wurtzite ZnSe [P6$_{3}$mc, #186], +3% uniaxial deformation along [11$\bar{2}$0], cell otherwise fixed | SOGGA11 | effective mass of electrons: 0.14 m_0 [observed: unstrained ZnSe (F-43m): electron mass = 0.134 m_e (conduction band edge)]
monoclinic Re1 S2 Te2 W1 [Cm, #8], at 6 GPa | HISS (remark: doubtful: the result may owe much to the strain of another method's geometry) | mean density of states in a window of roughly ±0.4 eV centred on E$_{F}$: 0.106 states/eV per atom